Simulation summary

## PbCdAg12Mg10 [C2/m, no. 12]
DFT-LDA results
remark: doubtful: it includes the strain energy of another functional's geometry
energy of mixing from Mg5Ag6Pb and Mg5Ag6Cd in the Immm structure: 0.143 meV/atom